{"formula": "amorphous InGaZnO4 of low density (5.24 g/cm³)", "case": "In atom (with a share of the trapped electrons; neighbours O at 2.13, 2.19, 2.21 and 2.29 Å; nearest metal In at 2.81 Å; 1.84 Å from the defect) at an O vacancy (charge 0; the missing O was bonded to 2 In and 1 Ga; nearest metals In at 1.7 Å, In at 1.8 Å, Ga at 2.2 Å, Ga at 2.9 Å and In at 3.4 Å)", "xc": "r2SCAN ΔSCF", "remark": "not checked against measurements; a learned potential made the glass", "In 3d core-level binding energy shift relative to the In average in the defect-free film [eV]": -0.54}
{"formula": "bixbyite indium oxide", "case": "C–H defect pair (C_O–H_i), charge +1, atom: In with 1 C at 2.09 Å and 5 O at 2.11 to 2.57 Å, 2.1 Å from the defect", "xc": "PBEsol ΔSCF on r2SCAN geometries", "remark": "such values missed their lab check, which had only other elements", "indium 3d core-electron binding energy minus its value at the same site in the defect-free lattice [eV]": 0.05, "In 3d core-level binding energy shift relative to the average over In sites in the perfect crystal [eV]": 0.06}
{"formula": "amorphous In-Ga-Zn oxide (In:Ga:Zn = 3:1:1)", "case": "In atom (with a share of the trapped electrons; neighbours O at 2.12, 2.12, 2.32 and 2.50 Å; nearest metal Ga at 2.71 Å; 1.69 Å from the defect) at an O vacancy (charge 0; the missing O was bonded to 3 In and 1 Ga; nearest metals In at 1.7 Å, Ga at 1.7 Å, In at 2.6 Å, In at 2.8 Å and In at 3.5 Å)", "xc": "r2SCAN ΔSCF", "remark": "not checked against measurements; a learned potential made the glass", "In 3d core-level binding energy shift relative to the In average in the defect-free film [eV]": -0.25}
{"formula": "In-Ga-O in the amorphous phase (In:Ga at. ratio 1:1)", "case": "In atom (neighbours O at 2.10, 2.12, 2.18, 2.19, 2.24 and 2.28 Å; nearest metal Ga at 3.21 Å), pristine structure from quench run 1", "xc": "LAK ΔSCF on r2SCAN geometries", "remark": "not checked against measurements; a learned potential made the glass", "In 3d core-level binding energy shift relative to the In average in the defect-free film [eV]": -0.24}
{"formula": "In-Zn-O in the amorphous phase (In:Zn at. ratio 5:1)", "case": "In atom (with a share of the trapped electrons; neighbours O at 2.08, 2.20, 2.21 and 2.28 Å; nearest metal Zn at 2.98 Å; 2.12 Å from the defect) at an O vacancy (charge 0; the missing O was bonded to 4 In; nearest metals In at 2.0 Å, In at 2.1 Å, In at 2.3 Å, In at 2.4 Å and In at 3.5 Å)", "xc": "LAK ΔSCF on r2SCAN geometries", "remark": "not checked against measurements; a learned potential made the glass; it may ionize in a larger cell", "In 3d core-level binding energy shift relative to the In average in the defect-free film [eV]": -0.67}
{"formula": "amorphous In-Ga-Zn-O (In:Ga:Zn = 2:1:1)", "case": "In atom (with a share of the trapped electrons; neighbours O at 2.15 and 2.55 Å; H at 2.34 Å; nearest metal Zn at 2.95 Å; 2.34 Å from the defect) at an O vacancy holding one H (charge -1; as H on metal; the missing O was bonded to 1 In, 1 Ga and 1 Zn; nearest metals In at 2.2 Å, In at 2.6 Å, Ga at 3.3 Å, Zn at 3.6 Å and Ga at 3.8 Å)", "xc": "LAK ΔSCF on r2SCAN geometries", "remark": "not checked against measurements; a learned potential made the glass; it may ionize in a larger cell; metals trap two of the electrons, and in HSE06 such forms are almost never as stable as charge +1; includes a lasting rearrangement of the glass; without the cell's charged background, about 0.2 eV higher per unit of positive charge", "In 3d core-level binding energy shift relative to the In average in the defect-free film [eV]": -0.55}